Computed values

Calculations on S at the fcc Rh Σ5 (210)[001] symmetric tilt GB (one solute per 0.81 nm² of boundary area) with r2SCAN (remark: this method missed its lab check) yield a segregation energy from a substitutional site in bulk Rh (negative if bound) (most stable site) of -1.81 eV.